DFT results

## Na3CrO4 in P-42m, interstitial He
DFT (r2SCAN) results
remark: in a cell of 16 atoms
relaxation volume of one He interstitial: 3.4 Å³